DFT results

| Crystal | System | Method | Remark | Effective migration barrier over 10 Å, measured from the lowest site [eV] |
|---|---|---|---|---|
| an extra Mo atom in silicon-rich hydrogenated amorphous silicon nitride (SiN:H) with 13% H | charge +1, mean over cells | HSE06 on r2SCAN geometries | not checked against measurements; the glass is a bond-switching model; an electronic state is unsure | 3.13 |
| Ba dissolved interstitially in a-SiCN:H with 39% H | charge 0, mean over cells | r2SCAN | not checked against measurements; the glass is a bond-switching model | 2.42 |
| extra Mg atom in organosilicate glass (SiCOH) with one methyl group to each Si | charge +2, mean over cells | PBEsol on r2SCAN geometries | not checked against measurements; the glass is a bond-switching model | 2.02 |
| an extra Mo atom in amorphous Nb2O5 | charge 0, mean over cells | PBEsol on r2SCAN geometries | not checked against measurements; a learned potential made the glass | 2.83 |